{"compound": "thermal ALD of Pt on Pt(111) with a MeCpPt(CH3)3 half-cycle then an O3 half-cycle", "system": "doses: 10 Pa for 2 s then 100 Pa for 10 s, with 5 s purges", "method": "a mean-field microkinetic model on RPBE//rev-vdW-DF2 (worse than guessing on published processes)", "remark": "this model missed its lab check; depends on steps whose barriers are unknown; the model has no sink for the precursor's carbon, so any that stays limits growth; saturation is unsure, as dense layers rebuild the surface; etching; that may be false, as this functional puts deposition too far uphill; the outcome rests on a by-product's vapour pressure, which is very unsure; etching may be this functional's error", "net Pt deposition per ALD cycle at 100 °C [atoms/nm²]": -1.2, "net Pt deposition per ALD cycle at 200 °C [atoms/nm²]": -21000, "net Pt deposition per ALD cycle at 300 °C [atoms/nm²]": -4.6e+06}